| crystal | symmetry | method | formation energy [eV per atom] |
|---|---|---|---|
| AuLaOTe | P4/nmm | r²SCAN | -1.99 |
| Ca$_{2}$SrZn$_{6}$ | P6/mmm | r²SCAN | -0.27 |
| AlLi$_{2}$MnO$_{4}$ | P2$_{1}$/c | r2SCAN+U | -2.55 |
| AgRh$_{4}$Sn$_{3}$Sr$_{2}$ | P$\bar{4}$m2 | r²SCAN | -0.55 |
| Mg$_{4}$MnTe$_{5}$ | I$\bar{4}$ | r2SCAN+rVV10 | -0.93 |
| Co$_{4}$Ge$_{13}$Tm$_{3}$ | Pm$\bar{3}$n | r²SCAN | -0.32 |
| PtRh$_{6}$W | C2/m | r²SCAN | -0.15 |
| Bi$_{3}$CaPd$_{12}$ | P4/mmm | r²SCAN | -0.31 |
| CaIn$_{2}$Y$_{2}$ | P4/mbm | r²SCAN | -0.53 |
| LiNiBO$_{3}$ (lithium nickel borate) | P$\bar{1}$ | r2SCAN+U | -2.12 |
| CuGe$_{2}$O$_{7}$Rb$_{4}$ | P$\bar{1}$ | r²SCAN | -1.71 |
| Mg$_{6}$ScY$_{2}$ | P6/mmm | r²SCAN | -0.05 |
| Y8GeP3Se4 | R-3m | r²SCAN | -1.95 |
| NiPd$_{6}$Sn | P4/mmm | r²SCAN | -0.21 |
| SnTeY$_{2}$ | I4$_{1}$/amd | r2SCAN+rVV10 | -1.30 |
| C$_{2}$Fe$_{2}$LiNa$_{5}$O$_{14}$P$_{2}$ | Pm | r2SCAN+U | -2.17 |